Calculations on Nb8Os (I4/mmm) with DFT-LDA yield a theoretical band gap of 0.00 eV.